r2SCAN meta-GGA predicts that CoGdC2 [Amm2] has a site moments (Gd) of 6.97 μB and a site moments (Co) of -0.13 μB.